Computed values

[rev-vdW-DF2//r2SCAN+rVV10] bare W(110), reaction MoF6 → MoF5* + F* at a full inhibitor layer of bis(dimethylamino)dimethylsilane (bound by SiMe2(NMe2)2 → SiC4H12N* + C2H6N*; 1.3 per nm²), less one molecule per cell,, 1.48 nm² cell (remark: not checked against measurements): ΔE, separated reactants → adsorbed products = -4.96 eV
[optB88-vdW//r2SCAN+rVV10] alpha-cristobalite SiO₂(101) with 4.9 surface hydroxyls per nm² present as single silanols, reaction aniline → NHPh* + H* (by N-H scission, opening one of the surface's Si-O bonds), surface cell area 1.63 nm² (remark: not checked against measurements): ΔE, separated reactants → adsorbed products = 0.69 eV
[optB88-vdW//rev-vdW-DF2] the reaction AlHCl2* → AlHCl* + Cl* on Al-terminated Al3Ta(110) (remark: this method puts whole depositions too far uphill): reaction energy for separately adsorbed reactants and products = 0.57 eV
[rev-vdW-DF2//r2SCAN+rVV10] a-TiO₂ with a surface OH coverage of 4.1 per nm², reaction MoOCl4 → MoOCl3* + Cl*, surface cell area 1.46 nm² (remark: not checked against measurements; one patch of a glass that a learned potential made): ΔE, separated reactants → adsorbed products = -1.31 eV
[RPBE//rev-vdW-DF2] reaction Ta(N(CH3)2)3(NH)* → Ta(N(CH3)2)2(NH)* + N(CH3)2* on N-terminated ε-TaN(10-11) (remark: this method puts whole depositions too far uphill): reaction energy for separately adsorbed reactants and products = -1.05 eV
[optB88-vdW//rev-vdW-DF2] elementary step Al(Me-AMD)I* → AlI* + Me-AMD* over the Al–Rh-terminated (110) surface of RhAl, Me-amd: N,N'-dimethylacetamidinate (remark: this method puts whole depositions too far uphill; a pose with a barely broken bond is lower): reaction energy for separately adsorbed reactants and products = 0.58 eV
[rev-vdW-DF2] reaction MoI* + H* → Mo* + HI* on Mo(111) (remark: this method puts whole depositions too far uphill): reaction energy for separately adsorbed reactants and products = 2.32 eV
[HSE06-D3(BJ)//r2SCAN+rVV10] amorphous MoO₃ slab with a surface OH density of 4.1 per nm², modeling the native oxide on molybdenum, reaction MoF6 → MoF5* + F* (with one of the surface's OH pulled off it and onto the Mo, so that the unit has no bond to the surface), surface cell area 1.46 nm² (remark: not checked against measurements; a product has no bond to the surface, and might desorb; one patch of a glass that a learned potential made): ΔE, separated reactants → adsorbed products = -0.66 eV
[r2SCAN+rVV10//rev-vdW-DF2] CCHCO* → CHC* + CO* on Rh(211) (remark: not checked against measurements; the slab's lower magnetic state isn't used): reaction energy for separately adsorbed reactants and products = -1.18 eV
[optB88-vdW//rev-vdW-DF2] SiHF₃(a) → SiHF₂(a) + F(a) on the Ir(111) facet (remark: not checked against measurements): reaction energy for separately adsorbed reactants and products = 0.67 eV
[r2SCAN+rVV10] non-crystalline Si₃N₄ with 4.3 surface NH₂ and 4.3 surface NH per square nanometer, reaction C2H3O2* + H* → AcOH at a full inhibitor layer of acetic acid (bound by AcOH + NH2* → C2H3O2* + NH3; 4.3 per nm²), surface cell area 1.16 nm² (remark: this method missed its lab check on layers' densities and losses; its edge-sharing tetrahedra may be unusually reactive; one patch of a glass that a learned potential made; the slab has a lower form): reaction energy to the adsorbed products = 1.95 eV, energy change of reaction, with the gaseous product released from the surface = 4.13 eV, by-product desorption energy = 2.18 eV
[optB88-vdW//r2SCAN+rVV10] a-HfO₂ with a surface OH coverage of 6.7 per nm², reaction O-[C5H13O2Si]* + Hf(OtBu)4 → O-Hf(OtBu)3* + [C5H13O2Si]OtBu* (Hf(OtBu)4 = tetrakis(tert-butoxo)hafnium) at a full inhibitor layer of trimethoxy(propyl)silane (bound by Si(nPr)(OMe)3 + H* → SiC5H13O2* + CH4O; 2.5 per nm²), surface cell area 1.19 nm² (remark: not checked against measurements; one patch of a glass that a learned potential made; other bonds change too): ΔE, separated reactants → adsorbed products = 0.90 eV
[optB88-vdW//rev-vdW-DF2] the reaction MoO2Cl2* → MoOCl2* + O* on Mo/Si-terminated tetragonal MoSi2(110) (remark: this method puts whole depositions too far uphill): reaction energy for separately adsorbed reactants and products = -0.31 eV
[rev-vdW-DF2] reaction NiCp2* → Ni(Cp)* + (Cp)* on Ni/Si-terminated NiSi(111) (remark: this method puts whole depositions too far uphill): reaction energy for separately adsorbed reactants and products = -2.66 eV
[r2SCAN+rVV10//rev-vdW-DF2] the reaction C2H6* → C2H5* + H* on Al/Co-terminated CoAl(110) (remark: not checked against measurements; the slab's lower magnetic state isn't used): reaction energy for separately adsorbed reactants and products = -0.51 eV
[r2SCAN+rVV10//rev-vdW-DF2] the reaction CH2CHCH2O* → CH2CHCH2* + O* on Ru(0001) (remark: not checked against measurements): reaction energy for separately adsorbed reactants and products = -1.09 eV